First-principles data

* TaAlBa2O6(211) slab [Fm-3m, #225]: r²SCAN surface energy 1.27 J/m2
* SnSr3Te4 [R-3m, #166]: r2SCAN+rVV10 volume 35.9 Å³/atom
* NbRaO3 [Pm-3m, #221], double counting: following, kelvin: 600, wavelength: 633: r2SCAN+DMFT at 600 K with no U on the anions, paramagnetic, from the conductivity under 0.5 eV plasma energy of the conductivity under 0.5 eV by DMFT 4.06 eV
* CuAg4I5 [I-4, #82], element: Ag: r2SCAN+rVV10, harmonic lowest optical phonon at Γ (negative if imaginary) by r2SCAN 22 cm⁻¹, highest phonon at Γ without the LO shift by r2SCAN 142 cm⁻¹, lowest phonon among the waves that double the cell (negative if imaginary) by r2SCAN 15 cm⁻¹, most imaginary phonon (negative, or 0 if there is none) by r2SCAN 0 cm⁻¹, top of the phonon spectrum by r2SCAN 145 cm⁻¹, mean phonon frequency by r2SCAN 82 cm⁻¹